Calculated properties

- Ag₃In(100) surface (Pmmn), 7.1 Å film: OFR2 electronic DOS in a window of about ±0.2 eV centered on the Fermi energy 0.471 states/eV per atom
- SrYSe₂F(101) surface (P4/nmm), 7.8 Å film: optB88-vdW VBM depth below vacuum 4.3 eV